- Ir/Ir(111), single adatom at a B-type step with alternating Ir and Ta edge atoms: transition-state theory on r2SCAN+rVV10 (remark: this method missed its lab check on barriers; the added element's arrangement is assumed) hop frequency per pathway along the bottom of the step at 25 °C 7.2e-08 s⁻¹, hop frequency per pathway along the bottom of the step at 100 °C 0.00055 s⁻¹, hop frequency per pathway along the bottom of the step at 250 °C 15 s⁻¹, hop frequency per pathway along the bottom of the step at 400 °C 4200 s⁻¹
- lone copper adatom at a close-packed step on Cu(100) whose edge has germanium in every second site: transition-state theory on PBEsol with r2SCAN+rVV10's prefactor (remark: the same calculation in r2SCAN+rVV10 missed its lab check on barriers; the added element's arrangement is assumed) hop frequency per pathway along the bottom of the step at 25 °C 1.4e+06 s⁻¹, hop frequency per pathway along the bottom of the step at 100 °C 2.7e+07 s⁻¹, hop frequency per pathway along the bottom of the step at 250 °C 8.1e+08 s⁻¹, hop frequency per pathway along the bottom of the step at 400 °C 5.3e+09 s⁻¹
- isolated Rh adatom at an Co-alloyed A-type step edge on Rh(111) (Co in alternate edge sites): transition-state theory on r2SCAN+rVV10 with PBEsol's prefactor (remark: this method missed its lab check on barriers; the added element's arrangement is assumed) hop frequency per pathway along the bottom of the step at 25 °C 0.19 s⁻¹, hop frequency per pathway along the bottom of the step at 100 °C 98 s⁻¹, hop frequency per pathway along the bottom of the step at 250 °C 120000 s⁻¹, hop frequency per pathway along the bottom of the step at 400 °C 6.4e+06 s⁻¹
- lone molybdenum adatom at a close-packed step on Mo(110) whose edge has titanium in every second site: transition-state theory on RPBE with PBEsol's prefactor (remark: the same calculation in r2SCAN+rVV10 missed its lab check on barriers; the adatom is metastable, as it's lower once it enters or rearranges the surface; the added element's arrangement is assumed) hop frequency per pathway along the bottom of the step at 25 °C 3.4 s⁻¹, hop frequency per pathway along the bottom of the step at 100 °C 820 s⁻¹, hop frequency per pathway along the bottom of the step at 250 °C 430000 s⁻¹, hop frequency per pathway along the bottom of the step at 400 °C 1.4e+07 s⁻¹
- single Ru adatom at an A step (square microfacet) of Ru(0001) whose edge carries Ti in every third site: transition-state theory on PBEsol (remark: the same calculation in r2SCAN+rVV10 missed its lab check on barriers; the adatom is metastable, as it's lower once it enters or rearranges the surface; the added element's arrangement is assumed) hop frequency per pathway along the bottom of the step at 25 °C 1e-09 s⁻¹, hop frequency per pathway along the bottom of the step at 100 °C 2.3e-05 s⁻¹, hop frequency per pathway along the bottom of the step at 250 °C 2.1 s⁻¹, hop frequency per pathway along the bottom of the step at 400 °C 1200 s⁻¹